Calculated properties

r2SCAN predicts that near-interfacial H_i defect in an a-Al₂O₃/a-InGa₃Zn₂O₈ stack (d = 5.7 Å from interface 2 into a-Al₂O₃, bonding: 1 O (q = +1), 2 Al (q = -1)) (remark: one site in one model; one charge is only metastable; the same calculation in HSE06 missed its lab check) has a transition level above valence band of amorphous InGa3Zn2O8 (+1/0) of 4.54 eV.
r2SCAN predicts that V_O–S complex near the a-HfO₂/a-InGa₃Zn₂O₈ interface (0.2 Å into the a-HfO₂ from interface 1) (remark: one site in one model; a metastable level in HSE06; the glass itself may hold the carrier; includes a wider rearrangement of the stack; the same calculation in HSE06 missed its lab check) has a transition level above valence band of amorphous InGa3Zn2O8 (+1/0) of 1.09 eV.